Calculated properties

compound & space group & case & theory & remark & result \\
\hline
HfZrO$_4$ & P2$_1$ & Pt$_{\mathrm{Zr}}$, an ordered alloy, with the pure elements as reservoirs & HSE & a hybrid suits this metal reservoir poorly; not checked against measurements & energy of formation for net charge -2 with the electron chemical potential at the VBM 16.37 eV; energy of formation for net charge -4 with the electron chemical potential at the VBM 24.71 eV \\
Pb$_2$ZrTiO$_6$ & R3m & Ag$_{\mathrm{Zr}}$, in the growth that favours it most, with chemical potentials relative to the elements of 0 eV for Ag and -9.04 eV for Zr & r²SCAN with HSE06 band edges & not checked against measurements & energy of formation for net charge +4 with the electron chemical potential at the VBM 1.39 eV; energy of formation for net charge +3 with the electron chemical potential at the VBM 1.39 eV; energy of formation for net charge +2 with the electron chemical potential at the VBM 2.14 eV; energy of formation for net charge +1 with the electron chemical potential at the VBM 2.63 eV; energy of formation for net charge 0 with the electron chemical potential at the VBM 3.23 eV; energy of formation for net charge -1 with the electron chemical potential at the VBM 3.96 eV \\
ZrSiO4 & I41/amd & Na on Zr's site, in the growth that favours it most, with chemical potentials relative to the elements of -2.66 eV for Na and -9.25 eV for Zr & r²SCAN with HSE06 band edges & not checked against measurements & energy of formation for net charge +1 with the electron chemical potential at the VBM 6.79 eV; energy of formation for net charge 0 with the electron chemical potential at the VBM 8.24 eV; energy of formation for net charge -1 with the electron chemical potential at the VBM 8.61 eV \\
InAlP$_2$ & P$\bar{4}$m2 & Si$_{\mathrm{In}}$, in the growth that favours it most, with chemical potentials relative to the elements of 0 eV for Si and -0.39 eV for In & r²SCAN with HSE06 band edges + a hydrogenic model with r²SCAN's band mass & not checked against measurements & energy of formation for net charge 0 with the electron chemical potential at the VBM 1.31 eV \\
Ga$_7$AlAs$_8$ & F$\bar{4}$3m & Ca$_{\mathrm{Al}}$, an ordered alloy, in the growth that favours it most, with chemical potentials relative to the elements of -2.56 eV for Ca and -1.21 eV for Al & r²SCAN with HSE06 band edges & not checked against measurements & energy of formation for net charge +1 with the electron chemical potential at the VBM 2.69 eV; energy of formation for net charge 0 with the electron chemical potential at the VBM 2.66 eV; energy of formation for net charge -1 with the electron chemical potential at the VBM 2.83 eV; formation energy (E$_F$ = E$_g$/2) 2.09 eV \\
MgZn3Se4 & P-43m & vanadium (V, which isn't a vacancy) on Mg's site, an ordered alloy, in the growth that favours it most, with chemical potentials relative to the elements of -0.44 eV for V and -1.24 eV for Mg & r²SCAN with HSE06 band edges & an unsure finite-size correction; not checked against measurements & energy of formation for net charge +3 with the electron chemical potential at the VBM -0.15 eV \\
cubic BAs & F-43m & I on As's site, in the growth that favours it most, with chemical potentials relative to the elements of -1.06 eV for I and 0 eV for As & r²SCAN with HSE06 band edges & not checked against measurements & energy of formation for net charge +2 with the electron chemical potential at the VBM 5.02 eV; energy of formation for net charge +1 with the electron chemical potential at the VBM 5.91 eV; energy of formation for net charge 0 with the electron chemical potential at the VBM 7.43 eV; formation energy (E$_F$ = E$_g$/2) 6.82 eV \\
zinc-blende AlSb & - & Nb$_{\mathrm{Al}}$, in the growth that favours it most, with chemical potentials relative to the elements of -0.81 eV for Nb and -0.37 eV for Al & r²SCAN+rVV10 with HSE06 band edges & the defect may not keep this charge in a larger cell; not checked against measurements & energy of formation for net charge +2 with the electron chemical potential at the VBM 2.51 eV \\
Si$_2$CN$_4$ & Aea2 & Bi$_{\mathrm{Si}}$, with chemical potentials relative to the elements of 0 eV for Bi and -2.98 eV for Si & r²SCAN with HSE06 band edges & the host itself is unstable; the chemical potentials are unsure; not converged with the cell's size; an unsure finite-size correction; not checked against measurements & energy of formation for net charge -3 with the electron chemical potential at the VBM 15.79 eV \\
GaAlSb$_2$ & P$\bar{4}$m2 & Ni$_{\mathrm{i}}$, an ordered alloy, in the growth that favours it most, with chemical potentials relative to the elements of -0.86 eV for Ni & r²SCAN+rVV10 with HSE06 band edges & a lower state may be missing; not checked against measurements & energy of formation for net charge +2 with the electron chemical potential at the VBM 2.38 eV; energy of formation for net charge +1 with the electron chemical potential at the VBM 2.00 eV; energy of formation for net charge 0 with the electron chemical potential at the VBM 2.15 eV; energy of formation for net charge -1 with the electron chemical potential at the VBM 3.69 eV; energy of formation for net charge -2 with the electron chemical potential at the VBM 4.82 eV; formation energy (E$_F$ = E$_g$/2) 2.15 eV \\
GaAl$_3$P$_4$ & P$\bar{4}$3m & Ru$_{\mathrm{Al}}$, an ordered alloy, in the growth that favours it most, with chemical potentials relative to the elements of -0.7 eV for Ru and -0.81 eV for Al & r²SCAN with HSE06 band edges & the defect may not keep this charge in a larger cell; an unsure finite-size correction; not checked against measurements & energy of formation for net charge -3 with the electron chemical potential at the VBM 9.81 eV \\
Al$_7$BN$_8$ & Cm & Ba$_{\mathrm{B}}$, an ordered alloy, in the growth that favours it most, with chemical potentials relative to the elements of -1.12 eV for Ba and -1.72 eV for B & r²SCAN with HSE06 band edges + a polaron self-interaction correction & the host itself is unstable; the chemical potentials are unsure; not checked against measurements & energy of formation for net charge 0 with the electron chemical potential at the VBM 2.69 eV \\
tetragonal PbTiO$_3$ & P4mm & Ca$_{\mathrm{Pb}}$, in the growth that favours it most, with chemical potentials relative to the elements of -4.49 eV for Ca and 0 eV for Pb & r²SCAN with HSE06 band edges & not checked against measurements & energy of formation for net charge 0 with the electron chemical potential at the VBM 0.20 eV; formation energy (E$_F$ = E$_g$/2) 0.20 eV \\
InAl$_3$P$_4$ & P$\bar{4}$3m & K$_{\mathrm{In}}$, an ordered alloy, in the growth that favours it most, with chemical potentials relative to the elements of -0.84 eV for K and -0.37 eV for In & r²SCAN with HSE06 band edges & not checked against measurements & energy of formation for net charge +3 with the electron chemical potential at the VBM 3.45 eV; energy of formation for net charge +2 with the electron chemical potential at the VBM 3.60 eV; energy of formation for net charge +1 with the electron chemical potential at the VBM 3.62 eV; energy of formation for net charge 0 with the electron chemical potential at the VBM 4.29 eV; energy of formation for net charge -2 with the electron chemical potential at the VBM 6.85 eV \\
body-centered tetragonal NbO$_2$ & I4$_1$/a & P$_{\mathrm{O}}$, on the 16f site with 3 Nb neighbours at a mean 2.04 Å, in the growth that favours it most, with chemical potentials relative to the elements of -0.87 eV for P and -3.52 eV for O & r²SCAN with HSE06 band edges & a lower state may be missing; not checked against measurements & energy of formation for net charge +1 with the electron chemical potential at the VBM 2.72 eV; energy of formation for net charge -1 with the electron chemical potential at the VBM 4.76 eV; formation energy (E$_F$ = E$_g$/2) 3.47 eV \\
Aurivillius-phase SrBi$_2$Ta$_2$O$_9$ & Cmc2$_1$ & Ba$_{\mathrm{Ta}}$, in the growth that favours it most, with chemical potentials relative to the elements of -5.52 eV for Ba and -8.93 eV for Ta & r²SCAN with HSE06 band edges & not converged with the cell's size; not checked against measurements & energy of formation for net charge +1 with the electron chemical potential at the VBM 3.89 eV; energy of formation for net charge 0 with the electron chemical potential at the VBM 5.14 eV; energy of formation for net charge -1 with the electron chemical potential at the VBM 6.06 eV; energy of formation for net charge -2 with the electron chemical potential at the VBM 8.47 eV; energy of formation for net charge -3 with the electron chemical potential at the VBM 9.76 eV; formation energy (E$_F$ = E$_g$/2) 4.11 eV \\
YAG (Y3Al5O12) & Ia-3d & Pd on Al's site, on the 16a site with 6 O neighbours at a mean 1.92 Å, in the growth that favours it most, with chemical potentials relative to the elements of -0.11 eV for Pd and -6.85 eV for Al & r²SCAN with HSE06 band edges & not checked against measurements & energy of formation for net charge +1 with the electron chemical potential at the VBM -1.64 eV; energy of formation for net charge 0 with the electron chemical potential at the VBM 1.40 eV; energy of formation for net charge -1 with the electron chemical potential at the VBM 4.95 eV; energy of formation for net charge -2 with the electron chemical potential at the VBM 10.33 eV; energy of formation for net charge -3 with the electron chemical potential at the VBM 15.75 eV; formation energy (E$_F$ = E$_g$/2) 1.40 eV \\
Zn$_4$SeS$_3$ & P$\bar{4}$3m & Br$_{\mathrm{Se}}$, an ordered alloy, in the growth that favours it most, with chemical potentials relative to the elements of -1.57 eV for Br and -1.7 eV for Se & r²SCAN with HSE06 band edges + a hydrogenic model with r²SCAN's band mass & not checked against measurements & energy of formation for net charge 0 with the electron chemical potential at the VBM 1.68 eV \\
cubic Sc$_2$O$_3$ & - & Co$_{\mathrm{i}}$, in the growth that favours it most, with chemical potentials relative to the elements of 0 eV for Co & r²SCAN with HSE06 band edges & a lower state may be missing; not checked against measurements & energy of formation for net charge +3 with the electron chemical potential at the VBM -4.52 eV; energy of formation for net charge +2 with the electron chemical potential at the VBM -2.97 eV; energy of formation for net charge +1 with the electron chemical potential at the VBM -0.59 eV; energy of formation for net charge 0 with the electron chemical potential at the VBM 4.51 eV; energy of formation for net charge -1 with the electron chemical potential at the VBM 9.14 eV; energy of formation for net charge -2 with the electron chemical potential at the VBM 14.59 eV \\
Ga3AlP4 & P-43m & Pt on Ga's site, an ordered alloy, with the pure elements as reservoirs & HSE & a hybrid suits this metal reservoir poorly; not checked against measurements & energy of formation for net charge -3 with the electron chemical potential at the VBM 6.79 eV \\
cubic BP & - & Se$_{\mathrm{P}}$, in the growth that favours it most, with chemical potentials relative to the elements of -0.21 eV for Se and -0.7 eV for P & r²SCAN with HSE06 band edges + a hydrogenic model with r²SCAN's band mass & not checked against measurements & energy of formation for net charge 0 with the electron chemical potential at the VBM 2.29 eV \\
rutile GeO2 & P42/mnm & interstitial Ti, in the growth that favours it most, with chemical potentials relative to the elements of -4.55 eV for Ti & r²SCAN with HSE06 band edges & a lower state may be missing; an unsure finite-size correction; not checked against measurements & energy of formation for net charge +4 with the electron chemical potential at the VBM -4.58 eV; energy of formation for net charge +3 with the electron chemical potential at the VBM -2.02 eV; formation energy (E$_F$ = E$_g$/2) 2.93 eV \\
MgZn$_7$Se$_8$ & F$\bar{4}$3m & Co$_{\mathrm{Zn}}$, an ordered alloy, on the 4b site with 4 Se neighbours at a mean 2.47 Å, in the growth that favours it most, with chemical potentials relative to the elements of -0.13 eV for Co and -1.18 eV for Zn & r²SCAN with HSE06 band edges & not checked against measurements & energy of formation for net charge +3 with the electron chemical potential at the VBM 0.95 eV; energy of formation for net charge 0 with the electron chemical potential at the VBM 0.07 eV; energy of formation for net charge -1 with the electron chemical potential at the VBM 2.36 eV; formation energy (E$_F$ = E$_g$/2) 0.07 eV \\
MgZnO2 & Pmc21 & P on O's site, an ordered alloy, on the 2a site with 2 Mg + 2 Zn neighbours at a mean 1.98 Å, with the pure elements as reservoirs & HSE & an unsure finite-size correction; not checked against measurements & energy of formation for net charge +7 with the electron chemical potential at the VBM -3.56 eV \\